Calculated properties

- BeHg2Zn2S5 [R3m]: DFT-PBEsol calculated energy gap 0.72 eV
- In3SbSe2 [I4/mmm], +1.6% uniaxial strain along [110]: DFT-PBEsol calculated energy gap 0.00 eV